Crystal	Space group	Case	Functional	Softest optical mode frequency at q = 0 (negative if unstable) [cm-1]
SnCoBa2	R3m, no. 160	-	PET-OMat-S (machine-learned potential)	47.60
GaMg3La4	R-3m, no. 166	-	HISS	61.50
GeC	P-6m2	-3% biaxial strain in the (0001) plane, other dimensions held	CHGNet 0.3.0 (machine-learned potential)	42.28
SnAgTi6	P-6m2, no. 187	-	PET-OMat-S (machine-learned potential)	112.5